Simulation summary

AlPd6W (P4/mmm) by r2SCAN meta-GGA => average interband dielectric loss factor ε″ over the 800–2500 nm band 39
BiCuS2 (Pm) by r2SCAN meta-GGA => theoretical density 6.25 g/cm^3; vs observed: BiCuS2 (emplectite, Pnma): density 6.38 g/cm³